{"formula": "initially bare Pd(111), after adsorbing 15.3 Cl per nm²", "case": "0.79 nm² cell", "xc": "r²SCAN+rVV10", "remark": "a rebuilt layer, which a real surface needn't reach; from a provisional projection; its electronic state is in doubt; r2SCAN+rVV10's magnetism here may be an artefact", "mean ICOHP of the intact back bonds to Pd before the modification (surface Pd bonded to 1 Cl of the added atoms) [eV]": -0.87, "mean ICOHP of the intact back bonds to Pd after the modification (surface Pd bonded to 1 Cl of the added atoms) [eV]": -0.85}